Simulation summary

optB88-vdW predicts that Cd1 Se2 Sn1 [P6₃mc, #186] (remark: doubtful: it includes the strain energy of another functional's geometry) has a formation energy of -0.3 eV per atom. r2SCAN predicts that Be1 S2 Se1 Te1 Zn3 [Amm2, #38] has a formation energy of -0.8 eV per atom. SCAN+rVV10 predicts that HfTe₂ (hafnium(IV) telluride) [I4/mmm, #139] has a formation energy of -0.2 eV per atom. MS2 gives Ti2TaAl3 [Cmmm] (remark: doubtful: it includes the strain energy of another functional's geometry) a formation energy of -0.4 eV per atom. rMS-RPBEl predicts that As3 Cu4 Mg4 P1 [I4mm, #107] has a formation energy of -0.4 eV per atom. SevenNet-0 (machine-learned potential) gives C2 N3 Ta4 V1 [P3m1, #156] a formation energy of -0.7 eV per atom. LDA gives Li2CN2 [R-3m] (remark: doubtful: it includes the strain energy of another functional's geometry) a formation energy of -0.8 eV per atom. r²SCAN+SOC predicts that Al1 Mg1 Sn2 Sr1 [I-4m2, #119] has a formation energy of -0.4 eV per atom. MACE-MPA-0 (machine-learned potential) gives Al1 As1 Ga2 In1 P3 [Cm, #8] a formation energy of -0.4 eV per atom. MS2 predicts that Ir4 Nb1 [I4/m, #87] (remark: doubtful: it includes the strain energy of another functional's geometry) has a formation energy of -0.3 eV per atom. r2SCAN predicts that Ca1 Pd1 Te1 [F-43m, #216] has a formation energy of -1.2 eV per atom. WC predicts that Ba1 N2 Ti1 [I-42d, #122] (remark: doubtful: it includes the strain energy of another functional's geometry) has a formation energy of -1.4 eV per atom. PBEsol predicts that Mg3 Se5 Te1 Zn3 [P3m1, #156] has a formation energy of -0.8 eV per atom. PET-OMAD-S (machine-learned potential) predicts that La1 P2 Pt2 Sr1 [P-3m1, #164] has a formation energy of -1.3 eV per atom. MACE-MPA-0 (machine-learned potential) gives Al1 Nb1 Ni1 Ru1 [P4mm, #99] a formation energy of -0.4 eV per atom. r2SCAN gives Ba2CdTe2F2 [P-4m2] a formation energy of -2.6 eV per atom. HSE06 predicts that Ga1 In1 Ti4 [C2/m, #12] has a formation energy of -0.3 eV per atom. AM05 gives HfGe [Fm-3m] a formation energy of -0.6 eV per atom. PBEsol predicts that Nb1 Sc1 V4 [F-43m, #216] has a formation energy of 0.1 eV per atom. r2SCAN predicts that Bi3 In6 Se1 Te2 [C2/m, #12] has a formation energy of -0.2 eV per atom. HSE06 gives Ga3 Mn1 Ru4 [R-3m, #166] (remark: not the ground state) a formation energy of -0.4 eV per atom. revTPSS gives InNbO₄ (indium orthoniobate) [P2₁2₁2, #18] (remark: doubtful: it includes the strain energy of another functional's geometry) a formation energy of -2.1 eV per atom. PBEsol gives Ba1 O3 Sr2 [Cmcm, #63] a formation energy of -2.7 eV per atom. r²SCAN+D3(BJ) predicts that Sb6WO12 [R-3] has a formation energy of -1.6 eV per atom. r2SCAN gives Al4 Ga2 La1 Pd1 [P4/mmm, #123] a formation energy of -0.7 eV per atom. PET-OMAD-S (machine-learned potential) gives Ge3 Pb2 Si1 Sn4 [R3m, #160] a formation energy of 0.2 eV per atom. r2SCAN gives C2 Nb4 S1 Sn1 [P-6m2, #187] a formation energy of -0.8 eV per atom. r2SCAN gives Al1 N3 P1 Sb3 [P3m1, #156] a formation energy of 0.2 eV per atom. PET-OMat-S (machine-learned potential) predicts that Hg1 Na2 Se1 Si1 Te3 [Cm, #8] has a formation energy of -0.5 eV per atom. r2SCAN gives K1 Li1 O1 [F-43m, #216] a formation energy of -1.1 eV per atom. PET-OMat-S (machine-learned potential) gives As1 Pt1 Zn1 [F-43m, #216] a formation energy of -0.3 eV per atom. r2SCAN predicts that As1 Cu1 Li2 [P6₃/mmc, #194] has a formation energy of -0.6 eV per atom.